First-principles data

| Crystal | Symmetry | Functional | Heat of formation [eV/atom] |
|---|---|---|---|
| I6MnTi2 | P-31m | r2SCAN+U+rVV10 | -0.96 |
| BaCuLi3Se3 | R3m | r2SCAN+rVV10 | -1.38 |